Al4 Co1 Ge2 Y2(001) slab (#139), film 9.7 angstroms in thickness | vdW-DF-C09 | mean density of states in a window of roughly ±0.2 eV centred on EF 0.636 states/eV per atom
ordered BaSe0.5Te0.5(11-20) slab (#166), film 4.8 angstroms in thickness | PBEsol | surface energy 0.5 J/m^2
Mn1 Ni5 P1 (#123), neutral point defect V_P, 28 atoms per supercell | HSE06 | mean density of states in a window of roughly ±0.4 eV centred on EF 0.329 states/eV per atom | spin polarisation near the Fermi level -17.92 % | total spin moment per cell 26.41 Bohr magnetons | largest on-site spin moment 4.099 Bohr magnetons
Al5 Mn1 Rh6(010) slab (#65), film 18.9 angstroms in thickness | r²SCAN | surface energy 2.2 J/m^2
chalcopyrite ZnSiP2 (#122) | PBEsol | length of lattice vector a 5.358 Å | lattice parameter c 10.46 Å; vs measured: a = 5.4, c = 10.441 Å (chalcopyrite, 298 K)
C1 Ge1 Si4 Sn2 (#6) | PBEsol | formation enthalpy 0.3 eV atom⁻¹
Al2 Co3 Hf3 In1 Ir3 (#44) | BLYP (remark: doubtful: it includes the strain energy of another functional's geometry) | formation enthalpy -0.7 eV atom⁻¹
Sn1 Sr2(001) slab (#62), film 15.0 angstroms in thickness | r2SCAN+D3(BJ) | calculated smallest direct gap 0.336 eV
Se1 Te2 (#186), sheet, 1L | r2SCAN+D3(BJ) (remark: doubtful) | ionization potential (IP) 5.8 eV
Au1 La1 (#62) | r²SCAN | V/N 28 Å³/atom
Cl6 Li1 Na2 Tl1 (#146), neutral point defect Li_Tl, 40 atoms per supercell | r2SCAN+D3(BJ) | calculated largest eigenvalue gap in the neighborhood of the Fermi level 3.640 eV | calculated gap between the highest occupied and lowest unoccupied levels 1.560 eV
WMo9Ge6 (C2), V substituting for Mo (6-fold site), 1 in 18 | r2SCAN+rVV10+SOC (remark: doubtful: it includes the strain energy of another functional's geometry) | energy of substitution -0.9 eV
La1 O12 Sb5 (#166), point defect Sm_La, on 1 of 4 sublattice sites | r²SCAN | calculated largest eigenvalue gap in the neighborhood of the Fermi level 2.474 eV | calculated gap between the highest occupied and lowest unoccupied levels 0.692 eV
Al1 Pd2 Zr3 (#123) | PBEsol | V/N 18 Å³/atom
NiCo2S4 (Fd-3m), neutral Ni vacancy, 28-atom cell, from the pure elements | LDA (remark: doubtful: it includes the strain energy of another functional's geometry) | defect formation enthalpy ΔHf 1.9 eV
Ba1 Mn1 P1(100) slab (#129), film 5.7 angstroms in thickness | HSE03 (remark: doubtful) | WF 2.6 eV
Ir3 Ti2 Zr3 (#193) | r2SCAN-L | mean density of states in a window of roughly ±0.4 eV centred on EF 0.992 states/eV per atom
Nb1 O1(110) slab (#221), film 3.9 angstroms in thickness | r²SCAN | WF 3.1 eV
Y8As3PS4 (R-3m), neutral S vacancy (site 2 of 2), 32-atom cell, from the pure elements | PBEsol | defect formation enthalpy ΔHf 4.5 eV
Rh2 Sc1 Si1(100) slab (#139), film 6.2 angstroms in thickness | PBEsol+DMFT | highest long-lived on-site d-electron moment in the paramagnetic (PM) phase 0.063 Bohr magnetons | maximum short-time (τ = 0) d-shell moment 1.181 Bohr magnetons | quasiparticle mass enhancement 1/Z 1.062
Al1 Ru4 Ta3 (#123) | MACE-MPA-0 (machine-learned potential) | bulk modulus K 241 GPa
Cd4 S1 Se4 Zn1 (#82) | HSE06 | formation enthalpy -0.8 eV atom⁻¹
Al3 Mn1 Ni2(110) slab (#123), film 5.9 angstroms in thickness | optPBE-vdW (remark: doubtful: it includes the strain energy of another functional's geometry) | surface energy 1.7 J/m^2
fluorite PuO2, neutral point defect Li_i, 24 atoms per supercell | r²SCAN | total spin moment per cell 33 Bohr magnetons | largest on-site spin moment 4.323 Bohr magnetons
In1 Pt1 Sr1(010) slab (#62), film 6.8 angstroms in thickness | TM | calculated band gap 0.0 eV
Sc3RuPt2, (10-10) film, about 12 Å thick ({211} on the underlying cubic axes), with Pd for the outermost Pt | rVV10 | mean density of states in a window of roughly ±0.2 eV centred on EF 0.544 states/eV per atom
As1 Hg1 Sb1 Sn3 (#11) | r2SCAN+SOC (remark: doubtful: it includes the strain energy of another functional's geometry) | formation enthalpy 0.1 eV atom⁻¹
Hf3 In1 Zr3 (#176), point defect Ti_Zr, on 1 of 12 sublattice sites | PBEsol | mean density of states in a window of roughly ±0.4 eV centred on EF 1.059 states/eV per atom
Ta3Nb2C5 (Immm) | r²SCAN | length of lattice vector a 3.158 Å | unit cell dimension b 4.475 Å | lattice parameter c 15.80 Å
MgHfAs2 (R3m), (11-20) surface, 3.8 Å film | PBEsol | surface energy 0.8 J/m^2
Co1 V1(110) slab (#221), film 8.1 angstroms in thickness | r²SCAN (remark: doubtful) | mean density of states in a window of roughly ±0.2 eV centred on EF 0.858 states/eV per atom | spin polarisation near the Fermi level -10.74 % | largest on-site spin moment 1.749 Bohr magnetons
C1 Mn1 O3(001) slab (#13), film 11.6 angstroms in thickness | HSE06 (remark: not the ground state) | ⟨dNN⟩ 1.448 Å | slab thickness between the outermost nuclei 10.30 Å | separation of the closest pair of atoms 1.257 Å